Calculated properties

We ran DFT (LDA) on tetragonal LiAgGa2Se4 (I-4, No. 82) and found that its cell volume per atom is 23.0 Å^3/atom.

We ran DFT-PBEsol on tetragonal GaAlN2 (P4/mmm, No. 123) and found that its cell volume per atom is 8.9 Å^3/atom.

We ran DFT-PBEsol on VCr2 (I4/mmm) and found that its cell volume per atom is 11.6 Å^3/atom.

When orthorhombic magnesium gallium oxide (Cmcm, No. 63) is calculated with DFT-HSE06, the cell volume per atom is 9.4 Å^3/atom.

When tetragonal Tl2HgSiSe4 (I-42m, No. 121) is calculated with DFT (LDA), the cell volume per atom is 25.3 Å^3/atom.

When trigonal K3H2F (P-3m1, No. 164) is calculated with DFT-PBEsol, the cell volume per atom is 20.6 Å^3/atom.

When hexagonal Ti4C2GeCd (P-6m2, No. 187) is calculated with BEEF-vdW, the cell volume per atom is 14.4 Å^3/atom.

We ran DFT (LDA) on Ni6AgSb (P-6m2) (remark: doubtful) and found that its cell volume per atom is 11.8 Å^3/atom.